DFT results

The etch step (*Si)(*SiH)2Si(CH3) + H2O(g) → (*Si)(*SiH)Si(CH3)(OH) + *SiH2 (H2O breaking the Si-Si chain bond) on H/Si(110) at a coverage of one H on every top-layer Si atom (1.25 nm² supercell) was studied in rev-vdW-DF2//r²SCAN+rVV10 (remark: r2SCAN+rVV10 missed its lab check on barriers), where its ΔE‡ relative to the adsorbed reactants equals 2.38 eV, its TS energy relative to isolated reactants equals 2.21 eV and its Ea (reverse) equals 1.48 eV.

The etch step (*O)SiF3 + HF(g) + NH3(g) → *OH + NH3(g) + SiF4(g) (HF breaking the last Si-O back bond, with NH3 as the proton's relay; once the site has reacted with 2 HF) on OH-terminated a-SiO2, 4.1 OH/nm² (one Si at the site coordinated before the step to F at 1.57, 1.57 and 1.57 Å and O at 1.59 Å, 1.45 nm² simulation cell) was studied in rev-vdW-DF2//r²SCAN+rVV10 (remark: r2SCAN+rVV10 missed its lab check on barriers; a higher saddle may lie on the way; a lower path may exist; one patch of a glass that a learned potential made; one site of one small amorphous model; the saddle covers only a later part of the step; the saddle may be that of another motion; the surface is metastable, as it has a lower form), where its intrinsic barrier from the adsorbed state equals 1.02 eV and its overall barrier including desorption (largest rise from any state to a later one) equals 1.69 eV.

Within rev-vdW-DF2 on r²SCAN+rVV10 geometries, the reaction Sn-O + H2O → Sn-OH + H-O of one molecule with one Sn-O bond in amorphous phase of SnO2 (one bond chosen for a low-lying TS, d(Sn–O) = 2.05 Å, ∠Sn–O–Sn = 106° and 126° from this bond, 5 O on the attacked Sn, 3 Sn on the leaving O) (remark: barely checked against measurements; a learned potential made the glass; other bonds change too; probably about 0.2 eV too low, to judge by coupled cluster on molecules; the search is unsure in glasses with a metal; next to no barrier is left with zero-point energy; the attacked bond doesn't fully break) is found to have an Ea (from the molecule's lowest state next to the bond) of 0.02 eV.

Within ωB97M-V//r²SCAN+rVV10, the reaction SH* → S* + H* (decomposition of an adsorbed fragment; the group's H moves to a surface As atom that is three or more bonds from its site, and its S atom bonds to a surface Ga atom that is two bonds from its site) at a threefold atom at the trench's edge and the dimer atom that it bears (Ga-SH and As-H) on otherwise bare β2(2×4)-reconstructed GaAs(001) surface (surface cell area 2.55 nm²) (remark: r2SCAN+rVV10 missed its lab check on barriers) is found to have an Ea of 1.23 eV and an energy barrier of the reverse step of 0.45 eV.